At the DFT-r2SCAN level, tetragonal Ni-Au-Al compound Ni<sub>4</sub>AuAl<sub>3</sub> in P4/mmm shows a formation energy of -0.50 eV/atom.
According to DFT-PBEsol, monoclinic gold aluminum sulfide (AuAlS<sub>2</sub>) in C2 has a bulk modulus of 33 GPa.